DFT results

Calculations on Cs2PdH4 (#139) with HSE06 yield a calculated density of 3.543 g/cc, an average nearest-neighbor distance ⟨d_NN⟩ of 2.087 Å, a cell length a of 6.424 Å, a lattice constant c of 8.546 Å and a ⟨d_NN⟩ (Cs site, 8-fold coordination) of 3.180 Å. Calculations on AgSn3 (#166) with r²SCAN yield a calculated density of 7.456 g/cc, an average nearest-neighbor distance ⟨d_NN⟩ of 2.911 Å, a cell length a of 4.325 Å and a ⟨d_NN⟩ (Sn site, 6-fold coordination) of 3.007 Å. With r²SCAN, we obtain for Ba2TiMnO6 (Fm-3m) (remark: not the ground state) a calculated density of 6.409 g/cc, an average nearest-neighbor distance ⟨d_NN⟩ of 2.120 Å, a cell length a of 7.887 Å and a ⟨d_NN⟩ (Ti site, 6-fold coordination) of 1.998 Å. With PBEsol, we obtain for ScGaN2 (Pmm2) a calculated density of 5.728 g/cc, an average nearest-neighbor distance ⟨d_NN⟩ of 2.137 Å, a cell length a of 3.075 Å, a b of 4.429 Å, a lattice constant c of 9.110 Å and a ⟨d_NN⟩ (Ga site, 6-fold coordination) of 2.159 Å. Calculations on TiPdGe (#194) with r²SCAN yield a calculated density of 8.228 g/cc, an average nearest-neighbor distance ⟨d_NN⟩ of 2.606 Å, a cell length a of 4.335 Å, a lattice constant c of 5.627 Å and a ⟨d_NN⟩ (Pd site, 11-fold coordination) of 2.760 Å. With r²SCAN, we obtain for TaMoCuPt (#47) a calculated density of 14.85 g/cc, an average nearest-neighbor distance ⟨d_NN⟩ of 2.728 Å, a cell length a of 3.762 Å, a b of 3.950 Å, a lattice constant c of 4.029 Å and a ⟨d_NN⟩ (Cu site, 12-fold coordination) of 2.768 Å. Calculations on Zr3MoC2N2 (#187) with r²SCAN yield a calculated density of 7.461 g/cc, an average nearest-neighbor distance ⟨d_NN⟩ of 2.255 Å, a cell length a of 3.151 Å, a lattice constant c of 10.91 Å and a ⟨d_NN⟩ (Mo site, 6-fold coordination) of 2.203 Å. Calculations on Cd3GeN (#221) with r²SCAN yield a calculated density of 7.372 g/cc, an average nearest-neighbor distance ⟨d_NN⟩ of 2.475 Å, a cell length a of 4.571 Å and a ⟨d_NN⟩ (Cd site, 2-fold coordination) of 2.285 Å. With rVV10, we obtain for Te (P41) a calculated density of 5.893 g/cc, a cell length a of 4.420 Å and a lattice constant c of 7.364 Å. In the lab, Te (hexagonal, P3121) shows a density of 6.2316 g/cm³ (298 K, X-ray diffraction). With r²SCAN, we obtain for cadmium germanium nitride (#119) a calculated density of 4.333 g/cc, an average nearest-neighbor distance ⟨d_NN⟩ of 1.818 Å, a cell length a of 3.781 Å, a lattice constant c of 11.42 Å and a ⟨d_NN⟩ (Ge site, 2-fold coordination) of 1.682 Å. Calculations on MgZn3S3Te (#156) with r²SCAN yield a calculated density of 4.094 g/cc, an average nearest-neighbor distance ⟨d_NN⟩ of 2.401 Å, a cell length a of 3.965 Å, a lattice constant c of 13.23 Å and a ⟨d_NN⟩ (Mg site, 4-fold coordination) of 2.603 Å. With r²SCAN, we obtain for ScZrNi4Ga2 (P-6m2) a calculated density of 7.403 g/cc, an average nearest-neighbor distance ⟨d_NN⟩ of 2.490 Å, a cell length a of 4.052 Å, a lattice constant c of 8.053 Å and a ⟨d_NN⟩ (Sc site, 8-fold coordination) of 2.707 Å.